First-principles data

Crystal; Symmetry; Case; Theory; Result
(1 0 0)-oriented orthorhombic TiVO₄ surface; Cmmm; 9.8 Å slab; AM05; "density of states N(E) averaged over approximately E_F ± 0.2 eV 0.362 states/eV per atom; near-E_F spin polarization 91.95 %; maximum local spin moment 0.989 μ_B"
monoclinic ordered Sn₀.₇₅Si₀.₂₅S₂; C2; -; DFT (PBE); V/N 28.0 Å3/atom